Simulation summary

[SevenNet-0 (machine-learned potential)] CuNi2Co4 [#156]: K0 = 150 GPa
[PET-OMAD-S (machine-learned potential)] Pd12V [#204]: K0 = 176 GPa